Relaxed structures from a DFT study of Al on Zn's site in MgZnSe2 (P-4m2)

They can include metastable forms and reference structures, such as a clean host or a free molecule. Learned potentials proposed many of the starting structures, and made any amorphous part.

A periodic cell (AlMg12Se24Zn11, charge +1), relaxed in r2SCAN+rVV10:
48
Lattice="-4.0806 -8.1612 -5.8158 4.0806 -8.1612 5.8158 -8.1612 4.0806 5.8158" pbc="T T T"
Zn -6.15 -6.109 -2.871
Se -2.047 -8.1 -1.577
Se -2.044 -4.114 -1.566
Se -2.04 -12.22 -1.531
Se -6.123 -8.157 -1.539
Se -6.122 -4.058 -1.528
Mg -8.161 -8.152 -0.005
Mg -4.108 -8.14 0.003
Mg -8.175 -4.084 -0.021
Mg -4.106 -4.085 0.013
Se 0.046 -14.269 1.549
Se -4.067 -10.185 1.503
Se -0.007 -10.184 1.514
Se -8.161 -6.103 1.516
Se -4.08 -6.115 1.524
Se -0.008 -6.11 1.534
Se -4.097 -2.033 1.511
Se -0.024 -2.029 1.509
Se -8.211 -2.023 1.554
Zn -6.113 -10.189 2.874
Zn -2.048 -10.182 2.897
Zn -10.212 -6.143 2.851
Zn -6.121 -6.118 2.899
Zn -2.048 -6.114 2.916
Al -10.204 -2.023 2.896
Zn -6.092 -2.031 2.945
Zn -2.063 -2.041 2.902
Se -6.112 -12.226 4.261
Se -6.121 -8.159 4.271
Se -2.04 -8.159 4.291
Se 2.048 -8.157 4.286
Se -6.129 -4.078 4.281
Se -2.048 -4.07 4.28
Se -6.121 0.02 4.278
Mg 0.003 -8.15 5.807
Mg -8.15 -8.123 5.788
Mg -4.09 -8.123 5.789
Mg -8.147 -4.052 5.822
Mg -4.082 -4.062 5.809
Mg -0.008 -4.065 5.801
Mg -8.137 -0.005 5.823
Se -4.066 -6.108 7.334
Se 0.028 -6.107 7.325
Se -4.085 -2.027 7.336
Zn -6.111 -6.073 8.668
Zn -2.014 -6.109 8.701
Zn -6.117 -2.028 8.717
Mg -4.059 -4.089 11.601

A periodic cell (AlMg12Se24Zn11, charge -1), relaxed in r2SCAN+rVV10:
48
Lattice="-4.0806 -8.1612 -5.8158 4.0806 -8.1612 5.8158 -8.1612 4.0806 5.8158" pbc="T T T"
Zn -6.246 -6.193 -2.854
Zn -1.991 -10.156 -2.789
Se -2.014 -8.065 -1.616
Se -1.921 -12.242 -1.47
Se -6.123 -8.219 -1.471
Se -6.162 -4.091 -1.533
Se -2.028 -4.01 -1.492
Mg -3.974 -8.19 -0.072
Mg -0.059 -8.176 -0.062
Mg -4.003 -12.279 -0.015
Mg -8.157 -8.19 0.039
Mg -8.184 -4.072 0.013
Mg -4.111 -4.088 -0.028
Mg -0.049 -0.026 0.046
Se -4.087 -10.228 1.481
Se -0.077 -10.151 1.55
Se 0.014 -6.159 1.54
Se -8.179 -6.122 1.496
Se -4.032 -6.133 1.466
Se -4.01 -2.061 1.532
Se -0.172 -14.346 1.582
Se -7.993 -2.098 1.579
Se 0.064 -2.081 1.552
Zn -6.141 -10.229 2.825
Zn -6.098 -6.093 2.788
Zn -2.101 -10.168 2.93
Zn 1.988 -10.131 2.888
Zn -2.033 -6.165 2.915
Zn -1.969 -2.063 2.914
Zn 2.041 -6.091 2.954
Zn -5.996 -2.1 2.975
Se -6.133 -8.151 4.08
Se -6.162 -12.201 4.324
Se 1.991 -8.133 4.326
Se -6.082 -4.153 4.315
Se -1.987 -4.116 4.29
Se -6.101 -0.018 4.313
Se -2.161 -8.16 4.356
Mg -0.077 -8.173 5.83
Mg -4.032 -4.14 5.811
Mg -8.136 -0.037 5.844
Mg -7.942 -8.176 5.894
Mg -4.314 -8.19 5.871
Se -4.125 -2.099 7.32
Se -4.078 -6.118 7.387
Se -0.08 -6.132 7.365
Al -6.119 -9.112 7.875
Zn -2.078 -6.1 8.778

A periodic cell (AlMg12Se24Zn11, net moment 1 μB), relaxed in r2SCAN+rVV10:
48
Lattice="-4.0806 -8.1612 -5.8158 4.0806 -8.1612 5.8158 -8.1612 4.0806 5.8158" pbc="T T T"
Zn -6.147 -6.107 -2.888
Al -2.039 -6.116 -2.877
Se -2.05 -8.169 -1.554
Se -2.049 -4.067 -1.55
Se -2.043 -12.251 -1.523
Se -6.115 -8.16 -1.54
Se -6.117 -4.056 -1.529
Mg -8.153 -8.158 -0.012
Mg -4.101 -8.15 0.008
Mg 0 -8.15 0.004
Mg -8.164 -4.09 -0.02
Mg -4.098 -4.075 0.013
Mg 0.004 -4.082 0.006
Se 0.026 -14.277 1.536
Se -4.089 -10.194 1.512
Se -0.012 -10.196 1.505
Se -8.148 -6.115 1.506
Se -4.08 -6.114 1.521
Se 0 -6.116 1.515
Se -8.181 -2.031 1.539
Se -4.099 -2.029 1.515
Se -0.011 -2.034 1.504
Zn -6.131 -10.194 2.891
Zn -2.05 -10.181 2.89
Zn -10.2 -6.173 2.875
Zn -6.119 -6.121 2.903
Zn -2.034 -6.112 2.902
Zn -6.095 -2.036 2.949
Zn -2.047 -2.04 2.888
Se -6.121 -12.229 4.287
Se -6.122 -8.16 4.288
Se -2.038 -8.154 4.288
Se 2.038 -8.145 4.298
Se -6.129 -4.086 4.298
Se -2.039 -4.071 4.279
Se -6.128 0.016 4.298
Mg -8.163 -8.139 5.792
Mg -4.079 -8.133 5.795
Mg -0.001 -8.148 5.812
Mg -4.071 -4.075 5.806
Mg -0.004 -4.071 5.806
Se -4.069 -6.114 7.329
Se 0.003 -6.108 7.332
Se -4.081 -2.034 7.321
Zn -6.121 -6.062 8.694
Zn -2.033 -6.11 8.717
Zn -6.114 -2.039 8.725
Mg -4.079 -4.092 11.608

A periodic cell (AlMg24Se48Zn23, charge +1), relaxed in r2SCAN+rVV10:
96
Lattice="0 8.1612 11.6317 8.1612 -12.2419 0 8.1612 12.2419 0" pbc="T T T"
Mg 8.164 4.086 0.005
Mg 12.239 4.087 0.006
Se 8.158 -6.125 1.524
Se 4.088 -2.031 1.524
Se 8.163 -2.043 1.527
Se 12.241 -2.043 1.526
Se 8.152 2.039 1.526
Se 12.251 2.04 1.526
Se 4.086 6.118 1.523
Se 8.165 6.127 1.528
Se 12.241 6.127 1.529
Se 8.154 10.211 1.522
Se 8.205 -10.199 1.553
Se 4.037 2.043 1.553
Zn 6.114 -6.112 2.904
Zn 10.203 -6.085 2.864
Zn 6.131 -2.049 2.906
Zn 10.202 -2.046 2.906
Al 2.039 2.042 2.907
Zn 6.161 2.043 2.949
Zn 10.202 2.042 2.917
Zn 14.243 2.042 2.949
Zn 6.13 6.131 2.903
Zn 10.202 6.127 2.909
Zn 6.111 10.193 2.904
Zn 10.201 10.165 2.859
Se 6.12 -4.081 4.288
Se 10.202 -4.098 4.289
Se 2.038 0.047 4.26
Se 6.115 -0.004 4.288
Se 10.2 -0.005 4.286
Se 14.284 -0.005 4.287
Se 2.041 4.034 4.265
Se 6.119 4.089 4.289
Se 10.202 4.087 4.29
Se 14.286 4.088 4.29
Se 6.122 8.162 4.287
Se 10.202 8.181 4.29
Mg 8.157 -4.081 5.812
Mg 4.104 0.014 5.837
Mg 8.165 0.005 5.817
Mg 12.233 0.004 5.816
Mg 4.11 4.069 5.841
Mg 8.167 4.085 5.824
Mg 12.236 4.085 5.824
Mg 16.294 4.069 5.842
Mg 4.084 8.161 5.812
Mg 8.158 8.161 5.815
Mg 12.244 8.162 5.816
Mg 8.132 12.254 5.837
Se 8.168 -6.122 7.335
Se 8.16 -2.04 7.332
Se 8.157 2.041 7.341
Se 12.247 2.04 7.341
Se 4.076 6.119 7.335
Se 8.162 6.127 7.343
Se 12.243 6.127 7.342
Se 4.084 10.202 7.332
Se 8.17 10.207 7.334
Se 12.234 10.208 7.334
Se 4.08 2.039 7.36
Se 8.164 14.28 7.359
Zn 6.121 -2.037 8.71
Zn 10.202 -2.037 8.7
Zn 6.131 2.04 8.739
Zn 10.202 2.048 8.712
Zn 2.041 6.115 8.719
Zn 6.122 6.119 8.721
Zn 10.202 6.121 8.726
Zn 14.283 6.12 8.719
Zn 6.122 10.204 8.711
Zn 10.202 10.201 8.729
Zn 6.112 14.282 8.738
Zn 10.202 14.282 8.747
Se 6.121 -0.01 10.114
Se 10.202 -0.003 10.092
Se 2.041 4.087 10.11
Se 6.118 4.084 10.108
Se 10.201 4.077 10.104
Se 14.284 4.084 10.107
Se 2.042 8.168 10.092
Se 6.119 8.17 10.104
Se 10.202 8.163 10.107
Se 14.285 8.17 10.103
Se 6.122 12.232 10.114
Se 10.202 12.238 10.112
Mg 8.171 0.027 11.606
Mg 4.081 4.079 11.63
Mg 8.161 4.087 11.625
Mg 12.24 4.087 11.624
Mg 0.008 8.14 11.604
Mg 4.074 8.141 11.606
Mg 8.162 8.156 11.63
Mg 12.241 8.158 11.63
Mg 4.07 12.269 11.607
Mg 8.159 16.321 11.628

A periodic cell (AlMg12Se24Zn11, charge +1), relaxed in HSE06:
48
Lattice="-4.0806 -8.1612 -5.8158 4.0806 -8.1612 5.8158 -8.1612 4.0806 5.8158" pbc="T T T"
Zn -6.151 -6.109 -2.869
Se -2.047 -8.1 -1.572
Se -2.044 -4.115 -1.561
Se -2.04 -12.22 -1.526
Se -6.122 -8.157 -1.534
Se -6.121 -4.058 -1.522
Mg -8.159 -8.153 -0.005
Mg -4.108 -8.141 0.003
Mg -8.174 -4.084 -0.022
Mg -4.107 -4.086 0.013
Se 0.045 -14.269 1.545
Se -4.066 -10.185 1.497
Se -0.009 -10.184 1.51
Se -8.162 -6.103 1.51
Se -4.079 -6.115 1.519
Se -0.01 -6.11 1.529
Se -8.211 -2.024 1.549
Se -4.096 -2.034 1.505
Se -0.025 -2.029 1.505
Zn -6.112 -10.188 2.872
Zn -2.048 -10.182 2.899
Zn -10.213 -6.143 2.85
Zn -6.121 -6.118 2.898
Zn -2.048 -6.114 2.918
Al -10.204 -2.023 2.896
Zn -6.092 -2.03 2.944
Zn -2.063 -2.041 2.904
Se -6.111 -12.225 4.265
Se -6.12 -8.158 4.275
Se -2.04 -8.159 4.296
Se 2.048 -8.158 4.291
Se -6.129 -4.077 4.285
Se -2.047 -4.071 4.286
Se -6.12 0.021 4.282
Mg 0.002 -8.151 5.807
Mg -8.15 -8.123 5.788
Mg -4.089 -8.123 5.788
Mg -8.147 -4.052 5.822
Mg -4.081 -4.062 5.808
Mg -0.009 -4.065 5.801
Mg -8.137 -0.005 5.823
Se -4.066 -6.109 7.328
Se 0.029 -6.107 7.319
Se -4.086 -2.027 7.331
Zn -6.112 -6.073 8.668
Zn -2.014 -6.108 8.699
Zn -6.118 -2.028 8.716
Mg -4.058 -4.089 11.601

A periodic cell (AlMg12Se24Zn11, net moment 1 μB), relaxed in HSE06:
48
Lattice="-4.0806 -8.1612 -5.8158 4.0806 -8.1612 5.8158 -8.1612 4.0806 5.8158" pbc="T T T"
Zn -6.135 -6.111 -2.897
Al -2.038 -6.115 -2.848
Se -2.048 -8.18 -1.566
Se -2.051 -4.053 -1.56
Se -2.041 -12.258 -1.515
Se -6.115 -8.158 -1.536
Se -6.115 -4.065 -1.529
Mg -4.08 -12.232 -0.009
Mg -8.154 -8.157 -0.011
Mg -4.089 -8.155 -0.002
Mg -0.009 -8.153 -0.005
Mg -8.162 -4.083 -0.018
Mg -4.088 -4.071 0.005
Mg -0.007 -4.079 -0.003
Se 0.053 -14.275 1.541
Se -4.088 -10.192 1.514
Se -0.009 -10.196 1.5
Se -8.151 -6.113 1.502
Se -4.082 -6.114 1.515
Se 0.001 -6.117 1.506
Se -8.206 -2.032 1.543
Se -4.101 -2.03 1.519
Se -0.004 -2.034 1.5
Zn -6.131 -10.194 2.894
Zn -2.044 -10.184 2.892
Zn -10.2 -6.182 2.883
Zn -6.122 -6.119 2.903
Zn -2.032 -6.112 2.9
Zn -6.109 -2.034 2.94
Zn -2.042 -2.038 2.887
Se -6.123 -12.23 4.293
Se -6.123 -8.159 4.292
Se -2.037 -8.154 4.289
Se 2.037 -8.135 4.303
Se -6.13 -4.082 4.299
Se -2.037 -4.07 4.281
Se -6.129 0.014 4.3
Mg 0.002 -8.151 5.812
Mg -8.165 -8.144 5.796
Mg -4.08 -8.14 5.797
Mg -4.072 -4.076 5.805
Se -4.076 -6.116 7.325
Se 0.003 -6.11 7.334
Se -4.082 -2.035 7.318
Zn -6.126 -6.053 8.703
Zn -2.039 -6.109 8.716
Zn -6.115 -2.036 8.729
Mg -4.084 -4.085 11.612

A periodic cell (AlMg12Se24Zn11, charge -1), relaxed in HSE06:
48
Lattice="-4.0806 -8.1612 -5.8158 4.0806 -8.1612 5.8158 -8.1612 4.0806 5.8158" pbc="T T T"
Zn -1.994 -10.155 -2.778
Zn -6.23 -6.193 -2.849
Se -2.016 -8.045 -1.629
Se -1.917 -12.249 -1.459
Se -6.123 -8.222 -1.46
Se -6.16 -4.092 -1.527
Se -2.024 -4.016 -1.485
Mg -3.964 -8.194 -0.075
Mg -0.073 -8.181 -0.064
Mg -3.999 -12.276 -0.013
Mg -8.182 -4.072 0.015
Mg -4.109 -4.092 -0.029
Mg -0.049 -0.031 0.044
Se -4.091 -10.227 1.481
Se 0.011 -6.163 1.531
Se -8.188 -6.119 1.494
Se -4.035 -6.137 1.458
Se -4.015 -2.063 1.521
Se 0.068 -2.082 1.544
Se -0.158 -14.349 1.574
Se -0.065 -10.155 1.551
Se -8.008 -2.098 1.58
Zn -6.144 -10.233 2.829
Zn -6.103 -6.09 2.788
Zn -2.098 -10.168 2.93
Zn 1.997 -10.136 2.889
Zn -2.035 -6.166 2.915
Zn -1.971 -2.061 2.907
Zn 2.039 -6.094 2.953
Zn -6.003 -2.097 2.971
Se -6.136 -8.15 4.081
Se -6.16 -12.204 4.336
Se 1.991 -8.136 4.331
Se -6.089 -4.148 4.324
Se -1.987 -4.111 4.295
Se -6.105 -0.016 4.312
Se -2.163 -8.16 4.366
Mg -0.075 -8.173 5.829
Mg -4.034 -4.137 5.81
Mg -8.132 -0.038 5.845
Mg -7.935 -8.171 5.896
Mg -4.324 -8.19 5.872
Mg -4.085 -0.025 5.855
Se -4.126 -2.095 7.312
Se -4.075 -6.124 7.378
Se -0.066 -6.133 7.361
Al -6.123 -9.102 7.877
Zn -2.072 -6.097 8.775

A periodic cell (AlMg12Se24Zn11, charge +1), relaxed in DD-RSH-CAM:
48
Lattice="-4.0806 -8.1612 -5.8158 4.0806 -8.1612 5.8158 -8.1612 4.0806 5.8158" pbc="T T T"
Zn -6.142 -6.105 -2.867
Se -2.045 -8.083 -1.571
Se -2.044 -4.133 -1.57
Se -2.034 -12.219 -1.508
Se -6.123 -8.16 -1.52
Se -6.125 -4.05 -1.504
Mg -8.163 -8.152 -0.007
Mg -4.103 -8.134 -0.003
Mg -8.179 -4.083 -0.017
Mg -4.099 -4.092 0.005
Se 0.068 -14.267 1.544
Se -4.069 -10.18 1.477
Se -0.009 -10.183 1.489
Se -8.161 -6.105 1.494
Se -4.077 -6.115 1.507
Se -0.006 -6.11 1.513
Se -8.232 -2.024 1.546
Se -4.103 -2.039 1.485
Se -0.024 -2.035 1.484
Zn -6.116 -10.186 2.872
Zn -2.049 -10.176 2.898
Zn -10.21 -6.14 2.851
Zn -6.121 -6.116 2.9
Zn -2.045 -6.115 2.921
Al -10.203 -2.028 2.899
Zn -6.1 -2.032 2.943
Zn -2.064 -2.044 2.9
Se -6.112 -12.221 4.284
Se -6.12 -8.158 4.291
Se -2.048 -8.159 4.321
Se 2.05 -8.158 4.313
Se -6.129 -4.078 4.303
Se -2.048 -4.071 4.306
Se -6.123 0.02 4.296
Mg 0.002 -8.151 5.808
Mg -8.144 -8.126 5.791
Mg -4.098 -8.127 5.796
Mg -4.084 -4.065 5.809
Mg -0.005 -4.064 5.801
Mg -8.148 -4.048 5.816
Mg -8.142 -0.01 5.814
Se -4.065 -6.112 7.314
Se 0.033 -6.106 7.306
Se -4.085 -2.027 7.309
Zn -6.113 -6.075 8.669
Zn -2.014 -6.104 8.704
Zn -6.114 -2.028 8.718
Mg -4.054 -4.088 11.605

A periodic cell (AlMg12Se24Zn11, net moment 1 μB), relaxed in DD-RSH-CAM:
48
Lattice="-4.0806 -8.1612 -5.8158 4.0806 -8.1612 5.8158 -8.1612 4.0806 5.8158" pbc="T T T"
Mg -4.039 -8.134 -5.73
Zn -2.085 -10.367 -2.97
Zn -6.058 -6.108 -2.89
Se -2.125 -8.319 -1.574
Se -2.138 -3.906 -1.564
Se -1.99 -12.294 -1.452
Se -6.136 -8.175 -1.534
Se -6.142 -4.058 -1.513
Mg -0.079 -4.168 -0.101
Mg -4.072 -12.24 -0.009
Mg -4.121 -8.197 -0.003
Mg -8.193 -4.1 -0.025
Mg -4.126 -4.044 0.013
Mg 0.055 -12.241 0.078
Se -0.019 -2.115 1.433
Se -4.098 -10.211 1.519
Se -0.027 -10.111 1.45
Se -8.178 -6.138 1.48
Se -4.078 -6.126 1.468
Se 0.014 -6.12 1.513
Se -8.187 -2.032 1.468
Se -4.1 -2.017 1.518
Se 0.213 -14.266 1.671
Zn -6.144 -10.198 2.901
Zn -2.037 -10.174 2.896
Zn 1.999 -10.021 2.853
Zn -6.129 -6.13 2.874
Zn -2.038 -6.119 2.888
Zn -2.027 -2.054 2.871
Zn -6.145 -2.031 2.91
Al -9.966 -2.028 3.179
Se -6.152 -12.231 4.309
Se -6.132 -8.155 4.3
Se -2.037 -8.142 4.311
Se -6.135 -4.086 4.272
Se -2.032 -4.08 4.293
Se -6.153 0.015 4.281
Se 2.08 -8.092 4.37
Mg -8.226 -3.991 5.71
Mg -4.093 -8.12 5.793
Mg 0.005 -8.14 5.821
Mg -4.087 -4.072 5.776
Mg -4.104 -0.005 5.773
Se -4.09 -6.092 7.311
Se 0.044 -6.104 7.34
Se -4.087 -2.037 7.29
Zn -2.035 -6.099 8.708
Zn -6.102 -2.035 8.725

A periodic cell (AlMg12Se24Zn11, charge -1), relaxed in DD-RSH-CAM:
48
Lattice="-4.0806 -8.1612 -5.8158 4.0806 -8.1612 5.8158 -8.1612 4.0806 5.8158" pbc="T T T"
Zn -1.995 -10.149 -2.78
Zn -6.221 -6.19 -2.849
Se -2.017 -8.027 -1.625
Se -6.159 -4.09 -1.511
Se -2.023 -4.034 -1.481
Se -1.916 -12.246 -1.444
Se -6.122 -8.221 -1.447
Mg -3.962 -8.19 -0.078
Mg -0.077 -8.175 -0.068
Mg -3.999 -12.276 -0.012
Mg -8.183 -4.074 0.017
Mg -4.103 -4.094 -0.033
Mg -0.048 -0.033 0.045
Se -4.036 -6.136 1.444
Se -4.091 -10.225 1.464
Se -0.067 -10.148 1.534
Se 0.011 -6.161 1.517
Se -8.188 -6.122 1.48
Se -4.02 -2.066 1.505
Se 0.068 -2.086 1.529
Se -0.14 -14.356 1.567
Se -8.027 -2.104 1.572
Zn -6.143 -10.235 2.829
Zn -6.103 -6.089 2.79
Zn -2.099 -10.168 2.93
Zn 1.998 -10.143 2.887
Zn -2.036 -6.168 2.915
Zn -1.973 -2.06 2.905
Zn 2.039 -6.094 2.954
Zn -6.011 -2.095 2.969
Se -6.137 -8.152 4.099
Se 1.991 -8.14 4.345
Se -6.091 -4.145 4.339
Se -1.985 -4.11 4.308
Se -6.106 -0.015 4.325
Se -6.16 -12.204 4.353
Se -2.165 -8.16 4.383
Mg -0.075 -8.173 5.829
Mg -4.033 -4.135 5.808
Mg -8.137 -0.041 5.84
Mg -7.937 -8.171 5.904
Mg -4.323 -8.189 5.88
Mg -4.085 -0.025 5.853
Se -0.06 -6.134 7.347
Se -4.126 -2.094 7.297
Se -4.071 -6.118 7.363
Al -6.124 -9.106 7.884
Zn -2.069 -6.097 8.775

A periodic cell (AlMg12Se24Zn11, net moment 1 μB), relaxed in HSE06:
48
Lattice="-4.0806 -8.1612 -5.8158 4.0806 -8.1612 5.8158 -8.1612 4.0806 5.8158" pbc="T T T"
Mg -4.04 -8.138 -5.738
Zn -2.089 -10.37 -2.967
Zn -6.058 -6.109 -2.892
Se -2.123 -8.334 -1.585
Se -2.132 -3.891 -1.579
Se -1.996 -12.295 -1.465
Se -6.13 -8.173 -1.55
Se -6.135 -4.055 -1.532
Mg -0.076 -4.169 -0.099
Mg -4.075 -12.238 -0.007
Mg -4.12 -8.193 -0.001
Mg -8.19 -4.106 -0.032
Mg -4.122 -4.047 0.011
Mg 0.05 -12.242 0.072
Se -4.096 -10.209 1.532
Se -0.027 -10.109 1.459
Se -8.179 -6.141 1.494
Se -4.077 -6.124 1.489
Se 0.013 -6.116 1.534
Se -0.028 -2.117 1.452
Se -8.182 -2.034 1.484
Se -4.102 -2.019 1.524
Se 0.208 -14.271 1.678
Zn -6.144 -10.196 2.898
Zn -2.033 -10.172 2.89
Zn 1.997 -10.017 2.854
Zn -6.13 -6.127 2.875
Zn -2.036 -6.118 2.893
Zn -2.033 -2.056 2.876
Zn -6.138 -2.034 2.912
Al -9.968 -2.03 3.198
Se -6.15 -12.232 4.285
Se -6.135 -8.153 4.281
Se -2.038 -8.147 4.298
Se -6.137 -4.086 4.262
Se -2.034 -4.081 4.283
Se -6.151 0.012 4.266
Se 2.078 -8.09 4.355
Mg -8.226 -3.984 5.714
Mg -4.096 -8.118 5.789
Mg 0.005 -8.141 5.818
Mg -4.089 -4.068 5.78
Mg -4.101 -0.005 5.774
Se -4.087 -6.089 7.322
Se 0.044 -6.105 7.35
Se -4.089 -2.034 7.308
Zn -2.033 -6.103 8.705
Zn -6.103 -2.033 8.733
